First-principles data

| compound | system | theory | remark | E_vac − EF [eV] |
|---|---|---|---|---|
| NbMoS2Se2 | sheet | GGA-PBE | doubtful | 5.63 |
| HfMoSe2Te2 | sheet | GGA-PBEsol | doubtful | 4.59 |